At the PBE0-D3(BJ)//ωB97X-D3(BJ) level, the gas-phase dissociation nPrNH2 → C2H5 + CH2NH2 (parent molecule: propylamine) (remark: not checked against measurements) shows a 0 K bond dissociation energy of 3.27 eV. According to DFT (PBEsol), Ruddlesden-Popper Sr2TiO4 with 2 Ca for Sr in 4 formula units (lowest arrangement found, stress-free, space group Cm, the ideal Ruddlesden-Popper cell's axes a ≤ b, single domain at 0 K and fixed strain) (remark: the same calculation in r2SCAN+rVV10 missed its lab check; its symmetry isn't settled) has a b-axis relative permittivity between −1 and +1 MV/cm of 90.8, a ΔPb at 1 MV/cm (stiffer polarity) of 7.06 μC/cm², a stored energy density ∫E dP from 0 to 1 MV/cm along b, on the stiffer side of the P–E curve of 3.33 J/cm³, a field-induced polarization at 1 MV/cm along b in the softer sense of 8.85 μC/cm² and an energy storage density at 1 MV/cm along b, in the softer direction of 3.39 J/cm³. According to DFT (r2SCAN), La-Ta co-doped m-ZrO₂ (P21/c), 6.25 cat% La and 6.25 cat% Ta (epitaxial constraint: polar phase (001), biaxial strain -2%, orientation of lowest energy for this phase, 1 SQS, Zr₂₈La₂Ta₂O₆₄) (remark: not checked against measurements) has a smallest of the three pseudocubic lattice parameters of 5.005 angstrom, a length of the middle pseudocubic axis of 5.202 angstrom and a maximum pseudocubic lattice parameter of 5.463 angstrom. At the HSE06 on r2SCAN+rVV10 geometries level, wurtzite-type Ga₀.₇₅Sc₀.₂₅N with yttrium substituted on 4.17% of the cation sites (stress-free, single Ga₃₄Sc₁₂Y₂N₄₈ special quasirandom structure, lowest-barrier path found without constraints for polarization reversal in 48 formula units) (remark: not checked against measurements) shows an activation barrier for ferroelectric switching of 79.3 meV per formula unit.